Simulation summary

At the r2SCAN + SOC level, SrGeOS2 (space group P2_12_12_1) shows a spin splitting of the valence band of 0.00 meV and a spin splitting of the conduction band of 0.00 meV.

According to r2SCAN + SOC, C14H16N6O4 (space group P2_1) has a spin splitting of the valence band of 0.00 meV and a spin splitting of the conduction band of 0.00 meV.

At the r2SCAN + SOC level, Sr2PtCl8 (space group C2/m) shows a spin splitting of the valence band of 0.00 meV, a linear spin-splitting coefficient for holes of 0.00 eV Å, a spin splitting of the conduction band of 0.00 meV and a CB spin-splitting coefficient α of 0.00 eV Å.

According to r2SCAN + SOC, AcPdTaO6 (actinium palladium tantalum oxide) (space group P-31c) has a spin splitting of the valence band of 0.00 meV, a linear spin-splitting coefficient for holes of 0.00 eV Å, a spin splitting of the conduction band of 0.00 meV and a CB spin-splitting coefficient α of 0.00 eV Å.

At the r2SCAN + SOC level, Li3YBr6 (space group C2/c) shows a spin splitting of the valence band of 0.00 meV, a linear spin-splitting coefficient for holes of 0.00 eV Å, a spin splitting of the conduction band of 0.00 meV and a CB spin-splitting coefficient α of 0.00 eV Å.

At the r2SCAN + SOC level, Ba2PdHfO6 (space group Fm-3m) shows a spin splitting of the valence band of 0.00 meV, a linear spin-splitting coefficient for holes of 0.00 eV Å, a spin splitting of the conduction band of 0.00 meV and a CB spin-splitting coefficient α of 0.00 eV Å.

At the r2SCAN + SOC level, Ge2O3(SO4) (space group Pmn2_1) shows a spin splitting of the valence band of 2 meV and a spin splitting of the conduction band of 0.00 meV.

At the r2SCAN + SOC level, LiAg2PaS4 (lithium silver protactinium sulfide) (space group P2/m) shows a spin splitting of the valence band of 0.00 meV, a linear spin-splitting coefficient for holes of 0.00 eV Å, a spin splitting of the conduction band of 0.00 meV and a CB spin-splitting coefficient α of 0.00 eV Å.

According to r2SCAN + SOC, K3PO3Se (space group P2_1/m) has a spin splitting of the valence band of 0.00 meV, a linear spin-splitting coefficient for holes of 0.00 eV Å, a spin splitting of the conduction band of 0.00 meV and a CB spin-splitting coefficient α of 0.00 eV Å.

According to r2SCAN + SOC, C15H15MnN4O5 (space group P-1) has a spin splitting of the valence band of 0.00 meV, a linear spin-splitting coefficient for holes of 0.00 eV Å, a spin splitting of the conduction band of 0.00 meV and a CB spin-splitting coefficient α of 0.00 eV Å.

According to r2SCAN + SOC, MgTi2O5 (space group P21) has a spin splitting of the valence band of 0.00 meV and a spin splitting of the conduction band of 0.00 meV.

According to r2SCAN + SOC, Li6I5Br (space group C2/m) has a spin splitting of the valence band of 0.00 meV, a linear spin-splitting coefficient for holes of 0.00 eV Å, a spin splitting of the conduction band of 0.00 meV and a CB spin-splitting coefficient α of 0.00 eV Å.

According to r2SCAN + SOC, C18H32N4O4 (space group P-1) has a spin splitting of the valence band of 0.00 meV, a linear spin-splitting coefficient for holes of 0.00 eV Å, a spin splitting of the conduction band of 0.00 meV and a CB spin-splitting coefficient α of 0.00 eV Å.

According to r2SCAN + SOC, SnH2F4 (space group Cc) has a spin splitting of the valence band of 2 meV, a spin splitting of the conduction band of 34 meV and a CB spin-splitting coefficient α of 0.21 eV Å.

At the r2SCAN + SOC level, LaAg(SO4)2 (space group P-3m1) shows a spin splitting of the valence band of 0.00 meV, a linear spin-splitting coefficient for holes of 0.00 eV Å, a spin splitting of the conduction band of 0.00 meV and a CB spin-splitting coefficient α of 0.00 eV Å.

According to r2SCAN + SOC, Li2HfBr6 (lithium hafnium bromide) (space group P-31c) has a spin splitting of the valence band of 0.00 meV, a linear spin-splitting coefficient for holes of 0.00 eV Å, a spin splitting of the conduction band of 0.00 meV and a CB spin-splitting coefficient α of 0.00 eV Å.

According to r2SCAN + SOC, Bi7Ta3O18 (bismuth tantalum oxide) (space group P1) has a spin splitting of the valence band of 9 meV, a linear spin-splitting coefficient for holes of 0.06 eV Å, a spin splitting of the conduction band of 21 meV and a CB spin-splitting coefficient α of 0.18 eV Å.

At the r2SCAN + SOC level, CsKGa2Br8 (cesium potassium gallium bromide) (space group R-3) shows a spin splitting of the valence band of 0.00 meV, a linear spin-splitting coefficient for holes of 0.00 eV Å, a spin splitting of the conduction band of 0.00 meV and a CB spin-splitting coefficient α of 0.00 eV Å.

According to r2SCAN + SOC, LaLuO3 (lanthanum lutetium oxide) (space group R-3) has a spin splitting of the valence band of 0.00 meV, a linear spin-splitting coefficient for holes of 0.00 eV Å, a spin splitting of the conduction band of 0.00 meV and a CB spin-splitting coefficient α of 0.00 eV Å.

According to r2SCAN + SOC, Ca2MgH6 (space group P-3m1) has a spin splitting of the valence band of 0.00 meV, a linear spin-splitting coefficient for holes of 0.00 eV Å, a spin splitting of the conduction band of 0.00 meV and a CB spin-splitting coefficient α of 0.00 eV Å.

At the r2SCAN + SOC level, Rb3PaSe8 (rubidium protactinium selenide) (space group I-42m) shows a spin splitting of the valence band of 0.00 meV, a spin splitting of the conduction band of 23 meV and a CB spin-splitting coefficient α of 0.13 eV Å.

At the r2SCAN + SOC level, Ba2LaNbO6 (barium lanthanum niobium oxide) (space group P2_1/c) shows a spin splitting of the valence band of 0.00 meV, a linear spin-splitting coefficient for holes of 0.00 eV Å, a spin splitting of the conduction band of 0.00 meV and a CB spin-splitting coefficient α of 0.00 eV Å.

At the r2SCAN + SOC level, rhombohedral tetracesium lead hexabromide shows a spin splitting of the valence band of 0.00 meV, a linear spin-splitting coefficient for holes of 0.00 eV Å, a spin splitting of the conduction band of 0.00 meV and a CB spin-splitting coefficient α of 0.00 eV Å.

At the r2SCAN + SOC level, CsHgIrF6 (cesium mercury iridium fluoride) (space group P312) shows a spin splitting of the valence band of 170 meV, a spin splitting of the conduction band of 9 meV and a CB spin-splitting coefficient α of 0.19 eV Å.